formula  symmetry  system  functional  calculated widest gap in the density of states around EF [eV]  calculated E_LUMO − E_HOMO [eV]
InAl3O6  R3, No. 146  neutral missing Al atom (v_Al) (site 2 of 3), 40-atom supercell  PBEsol  3.653  0.000